Simulation summary

At the r²SCAN level, oxygen on the nitrogen site (site 1 of 6) in Sc4InAlN6 (space group P3m1) (1 in 24) shows a substitution energy E_sub of -2.80 eV.
According to HSE, the (010) surface of Pd2Cu3Ga8 (space group Cmmm) (12.3 Å film) (remark: doubtful) has an average DOS within approximately ±0.2 eV of the Fermi level of 0.223 states/eV per atom.
According to HSE, a (010)-oriented Pt5NiGe4 surface (space group Amm2) (6.9 Å film) has a theoretical electronic band gap of 0.00 eV.
At the HSE level, a slab cut parallel to the (100) plane of YPd2Ga (about 7 Å thick, with Si for the outermost Ga) shows a WF of 4.21 eV.
At the HSE12s level, Mg2Sc6C (space group Fm-3m) shows an average DOS within approximately ±0.4 eV of the Fermi level of 0.715 states/eV per atom.
At the r²SCAN level, the (001) surface of FeZn2 (space group Cmcm) (10.5 Å film) shows a mean distance to the closest neighbouring atom of 2.557 Å, a slab thickness between the outermost nuclei of 8.888 Å and a smallest interatomic separation of 2.448 Å.
At the vdW-DF level, Sr2Mn3As2O2 (space group I4/mmm) shows a magnetization M of 0.80 μB/atom.
At the SevenNet-0 (machine-learned potential) level, a neutral oxygen vacancy in RhPdO2 delafossite (28-atom cell, from the pure elements) shows a defect formation energy of 1.84 eV.
According to WC, a (010)-oriented MgHgS2 surface (space group Cm) (3.8 Å film) (remark: doubtful: it includes the strain energy of another functional's geometry) has a surface energy σ of 0.44 J/m2.
According to r²SCAN+D3(BJ), bismuth on the arsenic site (site 1 of 2) in Y8SiAs4S3 (space group R-3m) (1 in 8) has a substitution energy E_sub of 1.95 eV.
At the HSE level, gold on the silver site (site 3 of 7) in Ag7Al3 (space group Pm) (1 in 28) (remark: doubtful: it includes the strain energy of another functional's geometry) shows a substitution energy E_sub of -0.31 eV.
At the HSE level, a (110)-oriented Ag2SiAs2 surface (space group I-42d) (7.2 Å film) shows a valence band maximum below the vacuum level of 5.26 eV.
At the r²SCAN+rVV10 level, the (010) surface of AuAlS2 (space group P2/c) (3.5 Å film) shows an electron affinity (EA) of 3.40 eV.
According to GGA-PBEsol, lead on the magnesium site in antifluorite magnesium methanide (1 in 32) has an a-axis lattice constant of 5.473 Å, an average distance from the dopant site to its 4 nearest neighbors of 2.589 Å and a volumetric strain based on volume per atom of 2.747 %.
At the MACE-MPA-0 (machine-learned potential) level, a neutral calcium-on-platinum antisite (site 2 of 3) in Ca2MnPt4Ga3 (space group P-4m2) (30-atom cell, from the pure elements) shows a defect formation energy of 1.71 eV.
According to HSE, HfZr2Pt2NiAl3 (space group Amm2) has a theoretical electronic band gap of 0.00 eV.
According to GGA-PBEsol, Co substituting for Pd (site 1 of 4) in Pd13Al9 (space group P-3m1) (1 in 26) has an average DOS within approximately ±0.4 eV of the Fermi level of 0.382 states/eV per atom, a near-E_F spin polarization of -18.53 %, a net spin magnetic moment per cell of 1.472 Bohr magnetons and a highest spin magnetic moment among all atomic sites of 1.470 Bohr magnetons.
According to optB88-vdW, PdZn7 (space group Fm-3m) has an average DOS within approximately ±0.4 eV of the Fermi level of 0.276 states/eV per atom.
According to GGA-PBEsol, the (010) surface of Y2ScIn3Se6 (space group C2/m) (12.0 Å film) has a surface energy σ of 0.66 J/m2.
According to N12, the (100) surface of MgZn2SSe2 (space group Imm2) (9.9 Å film) has a valence band maximum below the vacuum level of 5.62 eV.
At the rVV10 level, InPbClI2 (space group Cmcm) (remark: doubtful) shows an average electron effective mass of 0.40 m_e.
At the GGA-PBEsol level, a neutral arsenic-on-rhodium antisite (4-fold site) in SrRh6SbAs3 (space group P-6m2) (33-atom cell) shows an average DOS within approximately ±0.4 eV of the Fermi level of 0.501 states/eV per atom.
According to GGA-PBEsol, antimony on the niobium site in Zr3Ti2NbN6 (space group P3m1) (1 in 4) has a substitution energy E_sub of 5.89 eV.
According to GGA-PBEsol, nickel on the cobalt site (14-fold site) in Ru2RhCo2Al5 (space group P1) (1 in 6) has an average DOS within approximately ±0.4 eV of the Fermi level of 0.469 states/eV per atom.